Computed values

Crystal, Symmetry, System, Functional, Theoretical bandgap energy [eV]
HfTaW2Ge2, P4mm, keeping the HfTaV2Ge2 lattice, MS-B86bl, 0.00